Computed values

At the r2SCAN meta-GGA level, the aluminum–hydrogen complex (Al_Ge–H_i) in Ge-I (at the measured lattice, charge 0, Cs symmetry, local vibrational mode: the highest of 5, an asymmetric Ge-H-Al stretch) (remark: the cell may be too small) shows a KE(defect H)/KE(mode) of 0.99 and a displacement angle θ relative to ⟨111⟩ (defect H) of 2 degrees. At the r2SCAN meta-GGA level, Mg on Ti's site next to interstitial H in rutile TiO2 (P42/mnm) (charge -1, C1 symmetry, local vibrational mode: the highest of 2, mainly a stretch of O-H) (remark: the perfect host has unstable modes in r2SCAN) shows a KE(defect H)/KE(mode) of 0.94, a fractional contribution to the kinetic energy of the mode from one oxygen atom located 0.97 Å from the defect hydrogen of 0.06 and a vibration angle of the defect's H atom with respect to the c-axis of 89 degrees. According to r2SCAN meta-GGA, the nitrogen–hydrogen complex (N_O–H_i) in theta-Al2O3 (charge 0, at a 3-fold site of O, Cs symmetry, local vibrational mode: the highest of 2, mainly a stretch of N-H) has a KE(defect H)/KE(mode) of 0.94 and a KE(defect N)/KE(mode) of 0.06. At the r2SCAN meta-GGA level, the silicon–silicon complex (SiGa–SiGa) in cubic GaP (charge 0, Cs symmetry, local vibrational mode: the 3rd highest of 6) (remark: the structure may be metastable in r2SCAN) shows a proportion of the vibrational mode's kinetic energy carried by the defect Si with the larger separation from its closest P of 0.52, a fraction of the mode's kinetic energy on a P atom 2.28 Å from the defect's Si atom (larger fraction of 2 such atoms) of 0.18, a lower of the kinetic energy distribution (KED) fractions for the 2 phosphorus atoms 2.28 Å from the defect's silicon of 0.17, a fraction of the mode's kinetic energy on the defect Si atom that is closer to its nearest P of 0.05, a fraction of the mode's kinetic energy on a P atom 2.27 Å from the defect's Si atom (larger fraction of 2 such atoms) of 0.03 and a lower of the kinetic energy distribution (KED) fractions for the 2 phosphorus atoms 2.27 Å from the defect's silicon of 0.02. At the r2SCAN meta-GGA level, the boron–lithium complex (B_Ga–Li_i) in α-GaN (charge +1, Cs symmetry, local vibrational mode: the 8th highest of 9, in a phonon gap) shows a squared amplitude of the normalized mass-weighted eigenvector on a Ga atom 2.54 Å from the defect Li of 0.02 and a vibration angle of the defect's B atom with respect to the c-axis of 44 degrees. According to r2SCAN meta-GGA, Si on C's site next to Si on C's site in 4H-SiC (P63mc) (4H polytype, charge 0, Cs symmetry, local vibrational mode: the 2nd highest of 5, mainly a stretch of Si-Si, in a phonon gap) has a squared amplitude of the normalised mass-weighted eigenvector on a nearby Si atom (highest value among 4 such atoms) of 0.35, a KE(defect Si)/KE(mode) of 0.14, a fractional contribution to the mode's kinetic energy from one Si neighbor 2.15 Å from the defect Si (top contributor of 2 such neighbors) of 0.11, a fraction of the mode's kinetic energy on a nearby Si atom (2nd largest contribution among 4 such atoms) of 0.09, a mode KE fraction on a Si neighbor at 2.15 Å from the defect Si (lower value of 2 such neighbors) of 0.08 and a fraction of the mode's kinetic energy on a nearby Si atom (3rd largest contribution among 4 such atoms) of 0.07. According to r2SCAN meta-GGA, Si on Ga's site next to Zn on Ga's site in zinc-blende GaAs (F-43m) (charge 0, Cs symmetry, local vibrational mode: the highest of 3) has a KE(defect Si)/KE(mode) of 0.82, a fractional contribution to the kinetic energy of the mode from one arsenic atom located 2.37 Å from the defect silicon of 0.11, a fractional contribution to the kinetic energy of the mode from one arsenic atom located 2.40 Å from the defect silicon of 0.04 and a displacement angle θ relative to ⟨110⟩ (defect Si) of 17 degrees. At the r2SCAN meta-GGA level, the aluminum–vacancy complex (AlLa–VO) in A-type La2O3 (charge +1, at a 6-fold site of O, C1 but nearly Cs symmetry, local vibrational mode: the 2nd highest of 4, mainly a stretch of O-Al) shows a KE(defect Al)/KE(mode) of 0.42, a KE(O)/KE(mode) for O at 1.80 Å from defect Al (maximum over 3 such atoms) of 0.39, a KE(O)/KE(mode) for O at 1.80 Å from defect Al (2nd highest ratio of 3 such atoms) of 0.10, a fraction of the mode's kinetic energy on an O atom 1.80 Å from the defect's Al (3rd largest fraction among 3 such atoms) of 0.03 and a vibration angle of the defect's Al atom with respect to the c-axis of 89 degrees. According to r2SCAN meta-GGA, O on F's site next to O on F's site in CaF2 (Fm-3m) (charge 0, D2h symmetry, local vibrational mode: the highest of 3, mainly a stretch of O-O) has a proportion of the vibrational mode's kinetic energy carried by the other atom of the defect's O pair of 0.50, a proportion of the vibrational mode's kinetic energy carried by one atom of the defect's oxygen pair of 0.50 and an angular deviation from ⟨100⟩ of the motion of the other atom of the defect's oxygen pair of 1 degrees. According to r2SCAN meta-GGA, the nitrogen–vacancy complex (NS–VS) in tungstenite (WS2) (P63/mmc) (2H polytype, at the measured lattice, charge +1, C3v symmetry, local vibrational mode: the 2nd highest of 2) has a KE(defect N)/KE(mode) of 0.75, a fraction of the mode's kinetic energy on a W atom 1.94 Å from the defect's N atom (largest fraction among 3 such atoms) of 0.05, a mode KE fraction on one W at 1.94 Å from defect N (2nd highest of 3 values) of 0.05, a fraction of the mode's kinetic energy on a W atom 1.94 Å from the defect's N atom (3rd largest fraction among 3 such atoms) of 0.05 and a vibration angle of the defect's N atom with respect to the c-axis of 0 degrees. According to r2SCAN meta-GGA, the beryllium–sulfur complex (BeGa–SAs) in CuAu-I ordered InGaAs2 (P-4m2) (In and Ga in alternate (001) planes (the real alloy is mostly random), charge 0, Cs symmetry, local vibrational mode: the 2nd highest of 3) has a KE(defect Be)/KE(mode) of 0.93, a fractional contribution to the kinetic energy of the mode from one arsenic atom located 2.33 Å from the defect beryllium of 0.03 and a vibration angle of the defect's Be atom with respect to the c-axis of 32 degrees. At the r2SCAN meta-GGA level, Zr on In's site next to interstitial O in bixbyite In2O3 (Ia-3) (charge -1, C1 symmetry, local vibrational mode: the 4th highest of 5, mostly of atoms other than the defect's O) (remark: may lie within the host's longitudinal optical band) shows a squared amplitude of the normalized mass-weighted eigenvector on one O atom at a distance of 2.66 Å from the defect O of 0.04 and a squared amplitude of the normalized mass-weighted eigenvector on one O atom at a distance of 2.54 Å from the defect O of 0.04. At the r2SCAN meta-GGA level, the carbon–vacancy complex (CAs–VB) in zinc blende BAs (charge -1, C3v symmetry, local vibrational mode: the 5th highest of 5, 2-fold degenerate, in a phonon gap) (remark: the ground state's spin is unsure; another spin is lower in r2SCAN) shows a KE(defect C)/KE(mode) of 0.32, a fraction of the mode's kinetic energy on a B atom 1.63 Å from the defect's C atom (largest fraction among 3 such atoms) of 0.18, a mode KE fraction on one B at 1.63 Å from defect C (2nd highest of 3 values) of 0.17 and a fraction of the mode's kinetic energy on a B atom 1.63 Å from the defect's C atom (3rd largest fraction among 3 such atoms) of 0.16. At the r2SCAN meta-GGA level, the aluminum–germanium complex (AlY–GeY) in bixbyite Y2O3 (charge +1, C1 symmetry, local vibrational mode: the only one found about its light atoms, mostly of atoms other than the defect's Al) (remark: may lie within the host's longitudinal optical band) shows a fractional contribution to the kinetic energy of the mode from one oxygen atom located 1.84 Å from the defect aluminum of 0.22, a mode kinetic energy fraction on the larger contributor of 2 nearby O atoms of 0.18, a fractional contribution to the kinetic energy of the mode from one oxygen atom located 1.87 Å from the defect aluminum of 0.18, a squared amplitude of the normalized mass-weighted eigenvector on a nearby O atom (smaller value of 2 such atoms) of 0.05, a fractional contribution to the kinetic energy of the mode from one oxygen atom located 2.05 Å from the defect aluminum of 0.04 and a kinetic energy fraction of the mode localized on a Ge atom near the defect of 0.04. According to r2SCAN meta-GGA, the chlorine–hydrogen complex (Cl_O–H_i) in m-ZrO2 (charge -1, at a 3-fold site of O, C1 symmetry, local vibrational mode: the 3rd highest of 3) has a KE(defect H)/KE(mode) of 0.91 and a fractional contribution to the kinetic energy of the mode from one oxygen atom located 2.31 Å from the defect hydrogen of 0.04. According to r2SCAN meta-GGA, the silicon–tin complex (SiZn–SnZn) in zincite (ZnO) (charge +2, Cs symmetry, local vibrational mode: the 6th highest of 6, mostly of atoms other than the defect's Si, in a phonon gap) has a fractional contribution to the kinetic energy of the mode from one oxygen atom located 1.62 Å from the defect silicon of 0.13, a kinetic energy distribution (KED) fraction for the more strongly contributing of 2 O atoms located 1.66 Å from the defect Si of 0.13, a KE(defect Si)/KE(mode) of 0.09, a mode kinetic energy fraction on O at 1.66 Å from the defect Si atom (lower value of 2 such neighbors) of 0.09, a fractional contribution to the kinetic energy of the mode from one oxygen atom located 1.67 Å from the defect silicon of 0.08 and a kinetic energy fraction of the mode localized on a Zn atom near the defect of 0.06.